| formula | symmetry | method | result |
|---|---|---|---|
| CrO(AsO4) | P21/c, monoclinic | r²SCAN+U+rVV10 | average electron effective mass 6.70 m₀ |
| LiBaBi | P63/mmc, hexagonal | r²SCAN+rVV10 | electron effective mass in the ab plane 0.30 m₀; electron mass parallel to the c-axis 0.82 m₀ |
| ScBi2 | I4/mmm, tetragonal | r²SCAN+rVV10 | real relative permittivity (n² − k²) at 633 nm -5.4; dielectric loss factor ε″ at 633 nm wavelength 21 |
| C8H7ClFNO | Cc | r²SCAN+rVV10 | calculated density 1.59 g/cm³ |
| Pd9Au2Sn | P4/mmm, tetragonal | r2SCAN meta-GGA | absorption cross section per unit volume of a small sphere in water from 400 to 700 nm 19 μm²/μm³; absorption cross section per unit volume of a small sphere in water from 700 to 1350 nm 3.9 μm²/μm³ |
| Zr3Ni5 | P4/mmm, tetragonal | r2SCAN meta-GGA | magnetization M 0.00 μB per atom |
| PdAg3 | Pm-3m, cubic | r2SCAN meta-GGA | nearest-neighbour bond length d(Pd–Ag) 2.86 Å |
| MnVF4 | Cmmm, orthorhombic | r²SCAN+U shifted to the HSE06 gap | direct absorption onset at α = 1 μm⁻¹ 4.52 eV; theoretical absorption edge offset above Eg 1.50 eV; direct absorption onset at α = 10 μm⁻¹ 4.78 eV; absorption coefficient at 589 nm from direct transitions 0.00 per μm; ideal solar cell efficiency for a 0.5 μm thick absorber with direct absorption only 0.0 % |
| Y2Cu7Zn3 | P2/m | r2SCAN meta-GGA | interband part of Im ε(ω) at a photon energy of 3 eV 7.1; interband part of Im ε(ω) at a photon energy of 5 eV 7.3 |
| cubic elpasolite Cs2KEuCl6 | - | r²SCAN+rVV10 | enthalpy of formation -2.37 eV atom⁻¹ |
| TaVMo6 | Cmmm, orthorhombic | r2SCAN meta-GGA | average atomic basin volume of tantalum from Bader analysis 14.9 Å³; average atomic basin volume of vanadium from Bader analysis 10.9 Å³; average atomic basin volume of molybdenum from Bader analysis 16.5 Å³ |
| NaEuPt2P2 | P63/mmc | r2SCAN meta-GGA | D(EF) with spin-orbit interaction 0.88 per eV per atom |